{"compound": "Sc2PBr", "space_group": "P4/mmm", "system": "at 4 GPa", "method": "DFT (PBEsol)", "change in volume [%]": -4.048}
{"compound": "NiPdGe₂", "space_group": "P2₁/m", "system": "under biaxial strain of +3% in the (001) plane", "method": "DFT (PBE)", "density of states within about 0.2 eV of the Fermi level [states/eV per atom]": 0.297}